DFT results

r2SCAN with HSE06 band edges gives Li on Ca's site in BaCa2MgSi2O8 [P-3] (in the growth that favours it most) (remark: further charges may be stable) a formation energy for EF in the middle of the band gap of -0.37 eV.
r2SCAN with HSE06 band edges gives a Li-on-Mg substitution in Mg3ZnS4 [P-43m] (under the most favorable growth conditions for the defect) a formation energy for EF in the middle of the band gap of 0.20 eV.
r2SCAN+rVV10 with HSE06 band edges gives S vacancy in Tl3Cu3Ta2S8 [C2] (site 4c at 0.17 1.0 0.93, in the growth that favours it most) (remark: further charges may be stable) a formation energy for EF in the middle of the band gap of 2.67 eV.
r2SCAN with HSE06 band edges predicts that an As-on-Ge substitution in Ag2GeO3 [P212121] (atomic chemical potentials pinned by the products of host decomposition) has a formation energy for EF in the middle of the band gap of 0.50 eV.
r2SCAN+rVV10 with HSE06 band edges gives H at an interstitial site in InSiTe3 [C2/m] (under the most favorable growth conditions for the defect) (remark: further charges may be stable) a formation energy for EF in the middle of the band gap of 1.40 eV.
r2SCAN with HSE06 band edges predicts that Sr vacancy in SrCuTeF [P4/nmm] (in the growth that favours it most) (remark: further charges may be stable) has a formation energy for EF in the middle of the band gap of -0.68 eV.
r2SCAN+rVV10 with HSE06 band edges gives N on Se's site in 1T-HfSe2 [P-3m1] (in the growth that favours it most) a formation energy for EF in the middle of the band gap of 0.63 eV.
r2SCAN with HSE06 band edges predicts that Sb on Ge's site in Al6Ge5 [R-3c] (site 12c at 0 0 0.14, in the growth that favours it most) has a formation energy for EF in the middle of the band gap of 0.52 eV.
r2SCAN with HSE06 band edges gives Al on Zn's site in Zn2Si2SbAs3 [C2] (in the growth that favours it most) a formation energy for EF in the middle of the band gap of 0.70 eV.
r2SCAN with HSE06 band edges gives a N-on-O substitution in Ruddlesden-Popper Sr2SnO4 [I4/mmm] (Wyckoff position 4c at (0, 0.5, 0), growth conditions giving the defect its lowest formation energy) (remark: further charges may be stable) a formation energy for EF in the middle of the band gap of 2.69 eV.
r2SCAN with HSE06 band edges predicts that N on C's site in CaB2C2 [I4/mcm] (in the growth that favours it most) has a formation energy for EF in the middle of the band gap of -0.31 eV.
r2SCAN with HSE06 band edges gives interstitial H in V2O5 [Cc] (in the growth that favours it most) (remark: further charges may be stable) a formation energy for EF in the middle of the band gap of -0.89 eV.
r2SCAN with HSE06 band edges gives a N-on-Te substitution in Be2TeS [I-42d] (under the most favorable growth conditions for the defect) a formation energy for EF in the middle of the band gap of 1.79 eV.
r2SCAN with HSE06 band edges gives N on O's site in Ba3CdTa2O9 [P-3m1] (site 3e at 0.5 0 0, in the growth that favours it most) (remark: further charges may be stable) a formation energy for EF in the middle of the band gap of 2.36 eV.
r2SCAN with HSE06 band edges gives interstitial H in CoSbS [Pbca] (in the growth that favours it most) a formation energy for EF in the middle of the band gap of 1.52 eV.
r2SCAN+rVV10 with HSE06 band edges predicts that a Cl vacancy in TbAl3Cl12 [P3112] (Wyckoff position 6c at (0.01, 0.18, 0.51), growth conditions giving the defect its lowest formation energy) has a formation energy for EF in the middle of the band gap of 0.96 eV.
r2SCAN with HSE06 band edges gives a F vacancy in AgSbF6 [Ia-3] (under the most favorable growth conditions for the defect) a formation energy for EF in the middle of the band gap of 1.40 eV.
r2SCAN with HSE06 band edges gives a Ca vacancy in devitrite (Na2Ca3Si6O16) (2i site, fractional coordinates 0.47, 0.62, 0.62, growth regime where this defect forms most readily) a formation energy for EF in the middle of the band gap of 1.67 eV.
r2SCAN with HSE06 band edges predicts that a Mg-on-Ga substitution in ZnGaAsS [R3m] (under the most favorable growth conditions for the defect) has a formation energy for EF in the middle of the band gap of 0.81 eV.
r2SCAN with HSE06 band edges predicts that Cu at an interstitial site in vysotskite (PdS) [P42/m] (under the most favorable growth conditions for the defect) has a formation energy for EF in the middle of the band gap of 0.26 eV.
r2SCAN with HSE06 band edges gives Sm on Mg's site in Mg3BN3 [P4/mmm] (site 1a at 0 0 0, in the growth that favours it most) (remark: further charges may be stable) a formation energy for EF in the middle of the band gap of 0.95 eV.
r2SCAN+rVV10 with HSE06 band edges gives a C-on-As substitution in Ca6Bi2AsP [P21/c] (under the most favorable growth conditions for the defect) a formation energy for EF in the middle of the band gap of 2.50 eV.
r2SCAN with HSE06 band edges predicts that a Fe-on-Cu substitution in Cu2HgSiTe2S2 [C2] (under the most favorable growth conditions for the defect) has a formation energy for EF in the middle of the band gap of 0.63 eV.
r2SCAN with HSE06 band edges gives an Al-on-Mg substitution in Mg4CdS5 [I-4m2] (Wyckoff position 4e (0, 0, 0.4), at the chemical potential limit most favorable to the defect) a formation energy for EF in the middle of the band gap of -0.45 eV.